First-principles data

- monoclinic AlCsSe2 (C2/c), start: r²SCAN: GW (G₀W₀@r2SCAN) calculated VBM–CBM gap 4.76 eV